1. NbWAlC (P-3m1, #164), neutral Al-on-C antisite (next to 6 W), 32 atoms/cell: HSE06 hybrid DFT D(E) averaged from about 0.4 eV below to about 0.4 eV above EF 0.307 states/eV per atom
2. Ca2Ir4ZnGe3 (C222, #21), Ga substituting for Ge (5-fold site), 1-in-9 replacement: HSE06 hybrid DFT substitutional energy 0.2 eV
3. Rb2LiTiCl6 (P-3m1, #164), neutral native Ti interstitial, 30 atoms/cell: LC-ωPBE (remark: doubtful) computed maximum gap around the Fermi energy 5.264 eV
4. Bi3InSe6 (Cmc2_1, #36), (110) slab, 8.9-Å-thick slab: SCAN+rVV10 (remark: doubtful: it includes the strain energy of another functional's geometry) surface formation energy 0.2 J/m²
5. KRuPb2O6 (P2_1/c, #14), (010) slab, 12.5-Å-thick slab: DFT (PBEsol) work function φ 5.0 eV
6. Sc2Ni2Zn (Immm, #71), (010) slab, 5.1-Å-thick slab: r2SCAN+rVV10 surface formation energy 2.1 J/m²
7. Sc4Ge2N (I4/mmm, #139), C substituting for N, 1-in-5 replacement: r2SCAN meta-GGA D(E) averaged from about 0.4 eV below to about 0.4 eV above EF 0.607 states/eV per atom
8. Zr2Pt2S6TeSe (Cm): PET-OMat-S (machine-learned potential) (remark: doubtful: it includes the strain energy of another functional's geometry) mixing energy relative to ZrPtS3Te and ZrPtS3Se in the P3m1 structure -2.760 meV atom⁻¹
9. ferropseudobrookite (FeTi2O5), (001) slab, 10.0-Å-thick slab: DFT (PBEsol) max. atomic spin moment ms 3.311 Bohr magnetons
10. Bi2AlGaO6 (Pcc2, #27): r2SCAN meta-GGA formation energy per atom -2.0 eV atom⁻¹
11. α-V2O5 (Pmmn, #59), (100) slab, 8.8-Å-thick slab: HISS computed electronic band gap 3.8 eV [experiment: bulk V2O5 (Pmmn): band gap = 2.3 eV]
12. Fe5NiIr5Ga (P1, #1): PBEsol+DMFT (remark: not the ground state) largest long-lived d-shell local moment in the paramagnetic state 1.811 Bohr magnetons, max. instantaneous d moment 2.379 Bohr magnetons, mass enhancement factor 2.818
13. LaHg2Tl (Fm-3m), neutral Tl vacancy, 32-atom cell, from the pure elements: PET-OMat-S (machine-learned potential) energy of formation 0.6 eV
14. 2H-TaS2, Te substituting for S, 1-in-16 replacement: optB88-vdW (remark: doubtful: the cells may differ in a second way, such as a distortion that only some of them made, so their differences needn't come from the stated change) substitutional energy 1.7 eV
15. Hg2ZnSe3 (P3m1), neutral Hg vacancy (site 1 of 2), 24-atom cell, from the pure elements: SCAN (remark: doubtful: it includes the strain energy of another functional's geometry) energy of formation 1.9 eV
16. KGaSe2 (C2/c, #15), S substituting for Se, 1-in-16 replacement: DFT (PBEsol) computed maximum gap around the Fermi energy 2.376 eV, computed HOMO-LUMO gap 2.376 eV
17. Al2BPAs2 (P3m1), (11-20) surface, 5.6 Å film: HSE06 hybrid DFT E_vac − E_VBM 5.1 eV
18. Pt3Ni7 (Pmm2), (110) surface, 8.4 Å film: HSE06 hybrid DFT (remark: doubtful: it includes the strain energy of another functional's geometry) surface formation energy 1.2 J/m²
19. LaAu3As2 (P-1, #2), Ba substituting for La, 1-in-4 replacement: DFT (PBEsol) D(E) averaged from about 0.4 eV below to about 0.4 eV above EF 0.261 states/eV per atom
20. RuPt (R-3m, #166), (10-11) slab, 7.0-Å-thick slab: HSE12s work function φ 5.3 eV
21. CoCu2Pd6 (Immm, #71): MACE-MPA-0 (machine-learned potential) isotropic shear modulus μ (Hill approximation) 49.58 GPa, polycrystalline Young's modulus (Hill) 134.2 GPa, largest normal-mode wavenumber at the simulation cell's Brillouin-zone center 192.2 cm^-1, mixing energy relative to CoPd8 and CoCu8 in the I4/mmm structure -44.15 meV atom⁻¹, ν (Hill average) 0.353, vL (polycrystal) 4.540 km/s
22. Fr2WBr6 (Fm-3m, #225), (111) slab, 6.2-Å-thick slab: BEEF-vdW work function φ 4.2 eV
23. CaMnNiP2 (I-4m2, #119): MACE-MPA-0 (machine-learned potential) stiffness matrix element C44 71.02 GPa, ν (Hill average) 0.212, vL (polycrystal) 5.884 km/s, isotropic aggregate VS 3.556 km/s, Debye temperature from elastic constants 475.1 K
24. Sr4RuGaO8 (Cmmm), neutral O vacancy (next to 1 Ga), 28-atom cell: DFT (PBEsol) (remark: not the ground state) maximum change in position of a host atom 0.309 Å
25. Fe3Co2Pt2Ni5 (Pmm2, #25), neutral Co-on-Pt antisite (next to 4 Co, 4 Fe, 2 Ni and 2 Pt), 48 atoms/cell: r2SCAN meta-GGA mean outward displacement of first-shell atoms from the defect site -0.056 Å, maximum change in position of a host atom 0.099 Å
26. Ta2MoAlN2 (P4/nmm, #129), neutral Ta vacancy (site 1 of 2), 48 atoms/cell: r2SCAN meta-GGA mean outward displacement of first-shell atoms from the defect site 0.076 Å, maximum change in position of a host atom 0.189 Å
27. Ta2VSi2 (P4/mbm): DFT-LDA D(E) averaged from about 0.4 eV below to about 0.4 eV above EF 0.653 states/eV per atom
28. Sc3AsTe (P21/m), Bi substituting for Sc (12-fold site), 1 in 18: HSE06 hybrid DFT D(E) averaged from about 0.4 eV below to about 0.4 eV above EF 0.500 states/eV per atom
29. Hf8C4N (R-3m, #166), Zr substituting for Hf (3-fold site), 1-in-16 replacement: optB88-vdW D(E) averaged from about 0.4 eV below to about 0.4 eV above EF 0.365 states/eV per atom
30. SrAu4In (F-43m, #216): DFT (PBEsol) D(E) averaged from about 0.4 eV below to about 0.4 eV above EF 0.479 states/eV per atom, isotropic shear modulus μ (Hill approximation) 20.50 GPa, polycrystalline Young's modulus (Hill) 57.54 GPa, stiffness matrix element C11 117.0 GPa, stiffness matrix element C12 90.52 GPa, stiffness matrix element C44 27.49 GPa
31. α-TiAu, Ag substituting for Au, x_Ag = 6.25%: r2SCAN meta-GGA lattice constant a 3.319 Å, unit-cell edge length c 6.109 Å, average distance from the impurity site to the 14 nearest atoms 2.988 Å, per-atom volume change ΔV/V0 -0.026 %
32. HfAsP (P4/nmm, #129), (100) slab, 7.2-Å-thick slab: HISS work function φ 4.6 eV